DFT results

dipolar dissociation (DD) channel e⁻ + SiFClBr → Cl⁻ + [SiFBr]⁺ + e⁻ (gas phase) by B2GP-PLYP-D3(BJ)//ωB97X-D3(BJ) (remark: not checked against measurements) → thermochemical threshold at 0 K 9.01 eV
the reaction SiH3Cl* → SiH2Cl* + H* on Ni/Si-terminated NiSi(010) (axes b < a < c) by harmonic transition-state theory on rev-vdW-DF2 (remark: this method missed its lab check on barriers) → log10 of the forward rate constant in s⁻¹ at 200 °C 12.3, log10 of the forward rate constant in s⁻¹ at 300 °C 12.5, log10 of the forward rate constant in s⁻¹ at 400 °C 12.6, log10 of the reverse rate constant in s⁻¹ at 300 °C, per site at unit coverages 7.6, log10 of the reactive uptake coefficient per gas-surface collision at T = 300 °C 0.0
reaction 2 Ru(acac)2(CO)2(g) + 9 SiH2Cl2(g) → Ru2Si3(s) + 6 SiCl2(g) + 6 C2H2(g) + 12 CO(g) + 14 H2(g) + 6 HCl(g), acac: acetylacetonate by r2SCAN+rVV10//rev-vdW-DF2 (remark: this method missed its lab check, putting depositions too far uphill) → electronic contribution to the reaction energy 45.71 eV, free energy of reaction, ΔGr, at 200 °C and a partial pressure of 1 bar for each gas 19.52 eV, free energy of reaction, ΔGr, at 300 °C and a partial pressure of 1 bar for each gas 14.84 eV, free energy of reaction, ΔGr, at 400 °C and a partial pressure of 1 bar for each gas 10.14 eV
amorphous In-Ga-Zn-O (In:Ga:Zn = 5:1:3), O atom (neighbours Ga at 1.88 Å (which has 3 O), Ga at 1.91 Å (4 O), Zn at 2.10 Å (5 O), In at 2.33 Å (5 O); 2.9 Å from the defect) at an O vacancy (charge +1; the missing O was bonded to 1 Ga and 2 Zn; nearest metals Ga at 1.8 Å, Zn at 2.0 Å, Zn at 2.2 Å, In at 2.9 Å and Ga at 3.4 Å) by DFT-r2SCAN (remark: not checked against measurements; a learned potential made the glass; this form is never the stable one in HSE06) → isotropic ¹⁷O hyperfine constant a_iso -33.1 MHz, ¹⁷O HFC tensor principal value of least magnitude -25.4 MHz, principal ¹⁷O HFCC (middle in magnitude) -25.6 MHz, ¹⁷O HFC tensor principal value of greatest magnitude -48.2 MHz
gaseous BCl2(NEtMe), name: dichloro(ethylmethylamino)borane by r2SCAN-D4//ωB97X-D3(BJ) (remark: not checked against measurements; the ion is at best metastable) → anion VDE 0.77 eV
β-trisilicon tetranitride (P63/m), Hf_Si–C_Si complex, charge -2, C1 symmetry, local vibrational mode: the 2nd highest of 2, mainly a stretch of N-C by PBEsol at r2SCAN's lattice → ω_harm 1238 cm⁻¹
(Hf, C)-codoped rock-salt AlN with 8.33% of the cations replaced by Hf and 8.33% of the anions by C, fully relaxed Al44Hf4C4N44 supercell, one special quasi-random structure by DFT (LDA) (remark: not checked against measurements) → lattice constant a 4.087 angstrom
In-Zn-O in the amorphous phase (In:Zn at. ratio 1:5), O atom (bonded to 4 Zn; to 5 Zn without the defect; 3.97 Å from the defect) at interstitial H (charge -1; as a hydroxyl; nearest metals Zn at 2.3 Å, Zn at 2.3 Å, Zn at 2.6 Å, Zn at 2.7 Å and Zn at 2.9 Å) by HSE06 on r2SCAN geometries (remark: such values missed their lab check; a learned potential made the glass; it may ionize in a larger cell; metals trap two of the electrons, and in HSE06 such forms are almost never as stable as charge +1) → ¹⁷O quadrupole coupling C_Q (eQV_zz/h) 2.34 MHz
Ru in place of Al at the RuAl(110) / TiN(111) (Ti-terminated) coincidence interface, Γ = 1/1.64 nm⁻² (antisite atoms), 13:21 surface-cell registry, azimuthal rotation 11.3°, TiN strained 1.7% and -1.2% by DFT-r2SCAN (remark: this method missed its lab check; an idealized interface, with no sites tried inside the TiN; the conductor would break within itself first) → Rice–Wang ΔW_sep per antisite atom (RuAl fracture surface, < 0 embrittling) 0.32 eV, change in work of separation normalised per unit area, antisite on the RuAl fracture surface 0.03 J/m^2
SiCl2SiCl3 adsorbed on Si-terminated C49-TiSi2(021) (axes a < c < b) by optB88-vdW//rev-vdW-DF2 (remark: the same calculation in rev-vdW-DF2 missed its lab check) → formation energy relative to HCl(g), SiH4(g) and H2(g) -5.18 eV
alpha-aluminum(III) oxide, Se_O defect, M_tot = 1 μ_B at q = +1, M_tot = 0 μ_B at q = 0 by DFT-r2SCAN (remark: one charge is never the lowest (negative U); such barriers missed their lab check, and real ones can be far lower) → ΔEb for hole capture, q = 0 (classical, from potential energy curves along the configuration coordinate) 0.10 eV, Marcus activation energy for hole capture by the defect in charge state 0 0.07 eV
gaseous Rh(C5Me5)(CO), name: carbonyl(pentamethylcyclopentadienyl)rhodium by B2GP-PLYP-D3(BJ)//ωB97X-D3(BJ) (remark: not checked against measurements; lacks the spin-orbit correction) → anion VDE 1.77 eV
gallium mononitride (GaN), Vac_Ga–B_Ga complex, -1 charge state, S = 1, near-C1 symmetry by DFT-HSE06 → N↑ − N↓ summed over all B atoms -0.01 electrons, N↑ − N↓ summed over all Ga atoms -0.02 electrons, N↑ − N↓ summed over all N atoms 2.03 electrons
HCHO adsorbed on Si-terminated ZrSi2(021) (axes c < a < b) by optB88-vdW//rev-vdW-DF2 (remark: the same calculation in rev-vdW-DF2 missed its lab check) → chemisorption or physisorption energy (negative if bound) -1.92 eV, formation energy relative to CH4(g), H2O(g) and H2(g) 0.34 eV
nitrogen substituting for oxygen in amorphous indium gallium oxide with In:Ga = 1:1, site: O, original coordination: 2 Ga (1.90, 1.92 Å) + 1 In (2.24 Å), Fermi level: CBM, reference states: ½N2 and ½O2 by DD-PBE0 (remark: a learned potential made the glass; not checked against measurements, and a related check on crystals missed; one site in one model; may include the glass's own relaxation) → defect formation energy, q = -1 3.05 eV
excess K atom in BPSG with B:P:Si = 3:2:14, net charge +1, mean of the cells by PBEsol on r2SCAN geometries (remark: not checked against measurements; the glass is a bond-switching model) → diffusion barrier for 10 Å of travel starting at the global-minimum site 1.87 eV
CuNiSb2 (P-3m1), single-crystalline, (10-11) top surface, I ∥ [-12-10], specularity parameter p = 0 at all surfaces by r2SCAN + a Boltzmann size-effect model (remark: not checked against measurements; its bulk resistivity comes from a calculation that missed its lab check) → resistivity of a 5 nm wide square wire at 295 K 28.0 micro-ohm cm, resistivity of a 10 nm wide square wire at 295 K 17.9 micro-ohm cm, resistivity of a 20 nm wide square wire at 295 K 12.8 micro-ohm cm
reaction acac* → CH3C(O)CHC(CH2)O* + H* on Si-terminated IrSi(011) (axes b < a < c), acac: acetylacetonate by r2SCAN+rVV10//rev-vdW-DF2 (remark: the same calculation in rev-vdW-DF2 missed its lab check) → activation energy (Ea) relative to the adsorbed reactant state 0.50 eV
the gas-phase dissociation SnF(NH2)3⁻ → SnF(NH2)2⁻ + NH2 by ωB97M-V//ωB97X-D3(BJ) (remark: not checked against measurements) → D(0 K) 1.04 eV
Mo(110), with half a layer of O in threefold hollows (2×1), surface Mo atom (bonded to 2 O and 10 Mo, and to C of the adsorbate; 1.1 Å below the adsorbate-free surface's top heavy atom) beside intact adsorbed RuCpEt(CO)2, coverage 0.89 per nm² by r2SCAN ΔSCF on r2SCAN+rVV10 geometries (remark: its lab check passed, but had no case like this) → Fermi-referenced Mo 3d5/2 XPS binding energy calibrated to a single measured peak 228.29 eV, XPS chemical shift of Mo 3d5/2 from the substrate component 0.40 eV, Mo 3d5/2 XPS shift due to initial-state effects, measured from the substrate's own peak 0.47 eV, final-state contribution to the Mo 3d5/2 core-level shift relative to the substrate peak -0.07 eV
aqueous complexation reaction [Al(H2O)6]³⁺ + NO3⁻ = [Al(NO3)(H2O)5]²⁺ + H2O, ligand, in any protonation state: nitrate by r2SCAN-D4/SMD//B3LYP-D4 with no outer waters (remark: the same calculation in ωB97M-V/SMD missed its lab check; the method's mean absolute error on like measurements is 8.8 log units) → log10 of the stability constant at 25 °C 2.9
HF-covered Si(100), 1.7 molecules/nm² adsorbed on the clean p(2×2) buckled-dimer reconstruction, reaction HF(g) → HF(surface, split or whole), in-plane supercell area: 1.18 nm2 by rev-vdW-DF2//r2SCAN+rVV10 (remark: r2SCAN+rVV10 missed its lab check on metals) → mean reaction energy between zero coverage and this coverage -2.84 eV, mean differential reaction energy over the coverage step from 0.8 per nm² to this coverage -2.86 eV
additional F atom in a-Ti37Al27C36, ground-state site, average across supercells by DFT-r2SCAN (remark: a most stable site has a host atom moved to another place, and a lower one may have been missed; a learned potential made the glass) → distance from F to the nearest host atom 1.88 Å, coordination number of F 3
gas-phase dissociative electron attachment e⁻ + TiCp(NH2) → Ti(NH2) + Cp⁻ by ωB97M-V//ωB97X-D3(BJ) (remark: not checked against measurements) → thermochemical threshold at 0 K 2.61 eV
rutile tin(IV) oxide (P42/mnm), Ti_i defect by DFT-HSE06 (remark: a lower state may be missing; less sure for a partly filled d or f shell; the host's gap may be too narrow; this method missed its lab check) → E(4+/3+) - E_VBM 1.93 eV, E_CBM - E(4+/3+) 0.93 eV
gaseous SnCl3(dmae), name: trichloro(2-dimethylaminoethoxo)tin by ωB97M-V without VV10//ωB97X-D3(BJ) → dipole moment 7.51 D
dissociation step *Ru(CO)5 → *Ru(CO)4 + *CO on the (0001) facet of Ru by harmonic transition-state theory on r2SCAN+rVV10//rev-vdW-DF2 (remark: the same calculation in rev-vdW-DF2 missed its lab check on barriers; it probably has a faster way to split; a reactant or product has no intact minimum) → log10 of the reverse rate constant in s⁻¹ at 300 °C, per site at unit coverages 10.1
diamond-cubic Ge (Fd-3m), interstitial Zn, in the lowest form on its migration path by DFT-PBEsol (remark: the same calculation in r2SCAN missed its lab check) → one third of the trace of the isotropic elastic dipole tensor, Tr(P)/3, in the +2 charge state with the Fermi energy at the valence-band edge (positive if the defect expands the lattice) 7.4 eV
gas-phase GaF3···Zn(C2H5)2 adduct formed prior to ligand exchange to Ga(C2H5)F2 and Zn(C2H5)F, in the singlet electronic state by ωB97X-D3(BJ) → Ga-F internuclear distance for the bond broken in going from reactants to products 1.76 angstrom, Mayer bond index of the Ga-F bond that the reaction cleaves 0.94, Zn-C internuclear distance for the bond broken in going from reactants to products 1.99 angstrom, Mayer bond index of the Zn-C bond that the reaction cleaves 0.90, separation of the gallium and carbon atoms between which the reaction forms a bond 3.04 angstrom, MBO of the Ga–C bond that forms in the reaction 0.02
clean Cu(111), H2O adsorbed on a full inhibitor layer of ethanol (bound by EtOH → C2H5O* + ½ H2; 4.7 per nm²), 1.48 nm² periodic slab model by transition-state theory on optB88-vdW//r2SCAN+rVV10 (remark: r2SCAN+rVV10 missed its lab check on layers' densities and losses; includes a rearrangement of the surface) → activation energy of non-dissociative desorption at 250 °C (Arrhenius) 0.41 eV, log10 of the first-order rate constant for molecular desorption in s⁻¹ at 150 °C 12.0, log10 of the first-order rate constant for molecular desorption in s⁻¹ at 250 °C 13.0
an O vacancy near the interface of amorphous Al2O3 on amorphous InGa3Zn2O8, 1.1 Å into the amorphous InGa3Zn2O8 from interface 1, total charge +2, reaction: H in the O vacancy + H on a nearby anion → the vacancy + H2 by HSE06 + transition-state theory with a kT/h prefactor (remark: one path at one site in one model; the reactants have a lower arrangement; not checked against measurements) → base-10 logarithm of the zero-point-corrected forward rate in s⁻¹ at 125 °C -1.0, base-10 logarithm of the zero-point-corrected forward rate in s⁻¹ at 400 °C 4.9
F ligand loss on Al/Ni-terminated NiAl(110) (Al(N(CH3)2)F2* → Al(N(CH3)2)F* + F*) by optB88-vdW//rev-vdW-DF2 (remark: the same calculation in rev-vdW-DF2 missed its lab check; the top lies below the separated reactants or products) → activation energy (Ea) relative to the adsorbed reactant state 0.78 eV, apparent activation energy relative to the gas-phase reactant -1.59 eV